DFT results

We ran HSE06 on N on O's site next to Sn on Si's site in alpha-quartz SiO2 (P3221) (charge 0, spin 1/2, about C1 symmetry, nucleus: Si with 3 O at 1.60 to 1.62 Å and 1 N at 1.71 Å, 1.71 Å from the atom with the most spin) (remark: the isotropic part lacks core polarization) and found that its principal ²⁹Si hyperfine value (smallest in size) is 36.9 MHz, its principal ²⁹Si hyperfine value (middle in size) is 37.3 MHz and its principal ²⁹Si hyperfine value (largest in size) is 39.3 MHz.
We ran r2SCAN ΔSCF on r2SCAN+rVV10 geometries on a surface O atom (bonded to W; level with the surface's top heavy atom; one of 4 alike) of pristine (001) facet of m-WO₃ (remark: its lab check passed, but had no case like this) and found that its core-level O 1s binding energy (from the vacuum level, calibrated to one measured line) is 536.99 eV, its core-level O 1s binding-energy shift (relative to the substrate's own line) is 0.05 eV, its initial-state part of the O 1s shift (relative to the substrate's own line) is 0.02 eV and its final-state (screening) part of the O 1s shift (relative to the substrate's own line) is 0.03 eV.
When off-center substitutional O at the Si site in CoSi₂ (Fm3̄m, No. 225) is calculated with RPBE (remark: not checked against measurements), the formation energy relative to that of O's most stable site (extreme Co-rich limit, where a native defect costs no energy) is 1.22 eV, the formation energy relative to that of O's most stable site (extreme Si-rich limit, where a native defect costs no energy) is 2.41 eV and the formation energy relative to that of O's most stable site (chemical potentials midway between their two extremes) is 1.73 eV.
When the reaction CCHCH(O)CHCC* + O* → CCHCH(O)CCC* + OH* on the Ru(101̄1) surface is calculated with RPBE//rev-vdW-DF2 (remark: not checked against measurements), the reaction energy (each species adsorbed separately) is 0.90 eV.
We ran LAK + Landauer transport on Cu_Ru substitution at the Σ3 (112)[11̄0] STGB in CsCl-type RuAl (1.15 at/nm² of solute) (remark: the same calculation in r2SCAN missed its lab check on pure metals' clean boundaries; may not be converged) and found that its specific resistance added to the clean boundary's is 0.124 fΩ m², its specific resistance is 0.821 fΩ m², its mean electron reflection probability is 52.8 % and its Landauer conductance per area is 0.6432 ×10¹⁵ S/m².
When the etch step F2(g) → F (on a further Ge) + F (on a further Si), with the surface's Ge-Si parted (the first reaction of F2 near the Si-Ge back bond of (*Ge)SiF3; once the site has reacted with 2 F2) on 2×1-reconstructed Si₀.₅Ge₀.₅(100) surface, one F per dimer atom (at a site where one Ge atom starts bonded to Si at 2.36, Ge at 2.43, Ge at 2.44, Ge at 2.45 Å, 1.22 nm² cell) is calculated with RPBE//r2SCAN+rVV10 (remark: not checked against measurements; one random arrangement of the alloy), the adsorption energy before reaction (negative if bound) is 0.12 eV and the reaction energy (from the separated reactants to the product) is -6.37 eV.
We ran LAK ΔSCF on r2SCAN geometries on the O atom (of those within 4 Å) whose 1s level changes most at an O vacancy holding one H (charge +1) in amorphous In-Ga-Zn oxide (In:Ga:Zn = 2:1:3) (remark: not checked against measurements; a learned potential made the glass) and found that its scatter (1σ) of the core-level O 1s binding-energy shift (over 6 sites) is 0.51 eV.
When an In atom (bonded to 6 O; 3.38 Å from the defect) at interstitial H (charge -1; as H on metal; nearest metals Ga at 1.6 Å, In at 2.0 Å, Ga at 2.9 Å, Ga at 3.1 Å and Ga at 3.1 Å) in amorphous InGaZnO₄ with a low mass density of 5.24 g cm⁻³ is calculated with r2SCAN (remark: not checked against measurements; a learned potential made the glass; usually not the lowest form at this charge; without the cell's charged background, about 0.2 eV higher per unit of positive charge; with the core hole its sign may differ), the initial-state In 1s binding-energy shift (relative to its element's mean in the defect-free film) is 0.08 eV and the initial-state In 1s binding-energy shift (relative to the same atom without the defect) is -0.09 eV.
When lutetium-doped wurtzite AlN (8.33% of cation sites) ((0001) thin film under -1% biaxial strain, one quasirandom Al₄₄Lu₄N₄₈ supercell) is calculated with PBEsol (remark: not checked against measurements), the longitudinal sound speed along c at open circuit is 9.27 km/s.
We ran r2SCAN on r2SCAN+rVV10 geometries on the reaction Si-H + HBr → Si-Br + H2 of one molecule with one Si-H bond in a-SiN:H ([H] = 20 at.%, cell composition Si₄₄N₆₂H₂₆) (for one typical Si–H bond of length 1.47 Å, with Si bound to 1 H and 3 N and the departing H bound to 1 Si) (remark: not checked against measurements; the glass is a bond-switching model) and found that its energy of the molecule beside the bond before it reacts (relative to the free gas and the empty glass) is 0.93 eV.
We ran r2SCAN+rVV10 on initially bare bixbyite Y2O3(111), after replacing 3.1 O per nm² by 2 Cl each (1.94 nm² cell) (remark: a rebuilt layer, which a real surface needn't reach; from a provisional projection) and found that its mean Cl-Y ICOHP (added Cl bonded to 3 Y) is -2.44 eV and its mean Cl-Y bond order ICOBI (added Cl bonded to 3 Y) is 0.35.
When H2 adsorbed on Ir(111) precovered with 1.2 (EtCp) per nm² (1.61 nm² cell) is calculated with rev-vdW-DF2, the H-H bond length within the adsorbate is 0.76 Å.
We ran PBE0-D3(BJ)//ωB97X-D3(BJ) on the gas-phase dissociative ionization e⁻ + SiH3I → SiH3⁺ + I + 2 e⁻ (remark: not checked against measurements) and found that its thermochemical threshold energy at 0 K is 11.33 eV.
We ran scalar-relativistic CCSD(T) on a free pair of neutral germanium and arsenic atoms (lowest-energy electronic solution found, vs. two non-interacting atoms) (remark: not checked against measurements) and found that its interaction energy (1.3 Å apart) is 26.74 eV, its interaction energy (1.4 Å apart) is 16.07 eV, its interaction energy (1.5 Å apart) is 8.956 eV, its interaction energy (1.6 Å apart) is 4.242 eV, its interaction energy (1.8 Å apart) is -0.736 eV and its interaction energy (2 Å apart) is -2.455 eV.
When L21 Cu₂TiAl (after r2SCAN structural relaxation) is calculated with HSE06, the product ρλ of resistivity and mean free path (constant mean free path) is 11.5 ×10⁻¹⁶ Ω m².
We ran PBE0-D3(BJ) on the gas-phase reaction SnCl3(NHEt) → SnCl3 + NHEt (remark: not checked against measurements) and found that its bond dissociation enthalpy at 298 K is 257.0 kJ/mol and its reaction entropy at 298 K and 1 bar is 180 J/(mol K).
We ran HSE06 on the O(C)–P(Si) pair in 3C-SiC (F4̄3m, No. 216) (most favourable atomic arrangement for each defect charge) (remark: the pair may not be bound; not checked against measurements) and found that its transition level above valence band (+3/+2) is 0.30 eV, its pressure coefficient of the transition level's height above the valence band (+3/+2) is 7 meV/GPa and its pressure coefficient of the transition level's depth below the conduction band (+3/+2) is -10 meV/GPa.
When an O atom (bonded to 3 In; 3.79 Å from the defect) at interstitial H (charge -1; as H on metal; nearest metals In at 1.8 Å, In at 2.7 Å, In at 2.7 Å, In at 3.1 Å and In at 3.1 Å) in amorphous InGaZnO_x (In/Ga/Zn molar ratio 10/1/1) is calculated with HSE06 on r2SCAN geometries (remark: such values missed their lab check; a learned potential made the glass; usually not the lowest form at this charge), the quadrupole coupling C_Q of ¹⁷O is 5.13 MHz.
When polar orthorhombic (Pca21) Hf₀.₅Zr₀.₅O₂ ((101) thin film under -2% biaxial strain, one quasirandom Hf₁₆Zr₁₆O₆₄ supercell) is calculated with r2SCAN (remark: not checked against measurements), the mean static permittivity (at fixed strain) is 22.4, the static permittivity normal to the film (at fixed strain) is 23.4, the mean optical permittivity is 4.88, the static permittivity along the long axis a (at fixed strain) is 20.0, the static permittivity along b (at fixed strain) is 23.0 and the static permittivity along the polar axis c (at fixed strain) is 24.3.
When an O atom (bonded to 3 In and 1 Zn; 3.08 Å from the defect) at an O vacancy (charge +2; the missing O was bonded to 2 In and 1 Zn; nearest metals In at 2.3 Å, In at 2.4 Å, Zn at 2.8 Å, In at 2.8 Å and In at 3.1 Å) in amorphous In-Ga-Zn oxide (In:Ga:Zn = 2:1:2) is calculated with r2SCAN (remark: not checked against measurements; a learned potential made the glass; without the cell's charged background, about 0.2 eV higher per unit of positive charge; with the core hole its sign may differ), the initial-state O 1s binding-energy shift (relative to its element's mean in the defect-free film) is 0.30 eV and the initial-state O 1s binding-energy shift (relative to the same atom without the defect) is 0.10 eV.
We ran rev-vdW-DF2 on RhCl(CO)2 adsorbed on Rh(111) precovered with 6.0 CH3 per nm² (1.01 nm² cell) (remark: the search may have missed a lower arrangement of the layer) and found that its net Bader charge on the adsorbate is -0.51 e, its work function change on adsorption is 0.65 eV and its highest harmonic wavenumber of the adsorbate is 1987 cm-1.
When wurtzite GaN with Nd on 25% of the cation sites (stress-free, one quasi-random Ga36Nd12N48 cell) is calculated with r2SCAN+rVV10 (remark: this method missed its lab check), the optical permittivity perpendicular to c is 6.38 and the optical permittivity along c is 6.39.
When SiHCl3 adsorbed on bare Mo(110) (coverage 0.89 per nm², reacted: split into SiH (on Mo) and 3 × Cl (on Mo), 3 Si-Cl bonds opened) is calculated with vdW-DF2 (remark: the same calculation in r2SCAN+rVV10 missed its lab check; other products may be lower), the reactive adsorption energy from the gas (negative if exothermic) is -4.05 eV.
When the reaction OH* + aniline → NHPh* + H2O on amorphous HfO₂ surface with an OH density of 6.7 nm⁻² (1.19 nm² periodic slab, gas held at 10 Pa) is calculated with transition-state theory on r2SCAN+rVV10 (remark: not checked against measurements; one patch of a glass that a learned potential made), the Arrhenius activation energy of desorption of the gaseous product (250 °C) is 0.56 eV, the log10 of the prefactor of desorption of the gaseous product in s⁻¹ (250 °C) is 16.3 and the log10 of the rate constant of desorption of the gaseous product in s⁻¹ (250 °C) is 10.9.
When the reaction Ru(tmm)(CO)3 → Ru(tmm)(CO)2* + CO (Ru(tmm)(CO)3 = tricarbonyl(trimethylenemethane)ruthenium) at a full inhibitor layer of butylamine (bound by BuNH2 → C4H11N*; 1.7 per nm²), less one molecule per cell, on amorphous Si₃N₄, surface groups: 4.3 NH₂/nm² + 4.3 NH/nm² (A = 1.16 nm² per cell) is calculated with HSE06-D3(BJ)//r2SCAN+rVV10 (remark: not checked against measurements; a lower path may exist; an unconfirmed saddle; its edge-sharing tetrahedra may be unusually reactive; one patch of a glass that a learned potential made; other bonds change too; the slab has a lower form; the top may be a constrained point on the way into the layer), the transition-state energy (relative to the separated reactants) is 0.83 eV, the activation barrier (from the adsorbed state) is 1.64 eV and the shift of the transition-state energy by the inhibitor (inhibited less uninhibited surface, each at its best site) is -0.01 eV.
When a single Pt atom adsorbed on Cu(100) is calculated with transition-state theory on PBEsol with r2SCAN+rVV10's prefactor (remark: the same calculation in r2SCAN+rVV10 missed its lab check on barriers; the prefactor is assumed, and may be tenfold off), the rate per path of exchange with a surface atom (25 °C) is 0.083 s⁻¹, the rate per path of exchange with a surface atom (100 °C) is 43 s⁻¹, the rate per path of exchange with a surface atom (250 °C) is 53000 s⁻¹ and the rate per path of exchange with a surface atom (400 °C) is 2.7e+06 s⁻¹.
When perovskite-phase SrTiO₃ ((001) film, -1% epitaxial strain, I4cm structure, pseudocubic cell with a ≤ b) is calculated with PBEsol (remark: not checked against measurements; functionals disagree on how polar it is; the cell is polar, so this may be a frozen ferroelectric's response; omits the quantum motion that keeps real SrTiO3 non-polar), the ionic polarization from formal charges is 11.6 μC/cm².
When gaseous GaH2I⁻ (doublet, anion of: dihydridoiodogallium) is calculated with ωB97X-D3(BJ), the Hirshfeld charge on the Ga atom is -0.13 e, the Hirshfeld charge on each H atom is -0.20 e, the Hirshfeld charge on the I atom is -0.46 e, the Hirshfeld spin population on the Ga atom is 0.76, the Hirshfeld spin population on each H atom is 0.07 and the Hirshfeld spin population on the I atom is 0.10.
When a C atom (in CHO2, which has no bond to the surface; bonded to H and 2 O) of reacted HCOOH (split into CHO2 (with no bond to the surface) and H (on N)) on AlN(0001) slab with a mixed top termination of 75% Al–NH₂ and 25% Al–NH₃ (at a coverage of 1.00/nm²) is calculated with HSE06 ΔSCF on r2SCAN+rVV10 geometries (remark: not checked against measurements; the slab has an unscreened polarization field; other products may be lower), the core-level C 1s binding-energy shift (relative to C bonded to H and 2 O in gaseous HCOOH) is -4.09 eV.
When Sr on In's site in bixbyite In2O3 (Ia-3) (on the 8a site with 6 O neighbours at a mean 2.18 Å) is calculated with HSE06 (remark: this charge state isn't settled), the distance from the Sr atom to its nearest neighbour, O (charge +2) is 2.29 Å, the displacement of the Sr atom from the lattice site (charge +2) is 0.84 Å, the distance from the Sr atom to its nearest neighbour, O (charge -1) is 2.41 Å and the displacement of the Sr atom from the lattice site (charge -1) is 0.00 Å.
When gaseous AlMePh (name: methyl(phenyl)aluminium) is calculated with ωB97M-V without VV10//ωB97X-D3(BJ), the dipole moment is 0.35 D.
We ran harmonic transition-state theory on optB88-vdW//rev-vdW-DF2 on the reaction CH3NH2* → CH3NH* + H* on Ni/Si-terminated NiSi(010) (axes b < a < c) (remark: the same calculation in rev-vdW-DF2 missed its lab check on barriers) and found that its log10 of the forward rate constant in s⁻¹ (200 °C) is 7.4, its log10 of the forward rate constant in s⁻¹ (300 °C) is 8.3, its log10 of the forward rate constant in s⁻¹ (400 °C) is 8.9, its log10 of the backward rate constant in s⁻¹ (300 °C, per site at unit coverages) is 4.9 and its log10 of the reaction probability per collision from the gas (300 °C) is 0.0.